First-principles data

HSE06 gives a complex of lanthanum-site yttrium and lanthanum-site hafnium in hexagonal La₂O₃ (charge 0, spin 1/2, about C1 symmetry, nucleus: La with 7 O at 2.37 to 3.14 Å, with the most spin) (remark: the isotropic part lacks core polarization) an isotropic HFCC for lanthanum-139 of 56.1 MHz and a lanthanum-139 axial hyperfine parameter b (with A∥ = a + 2b) of 7.73 MHz.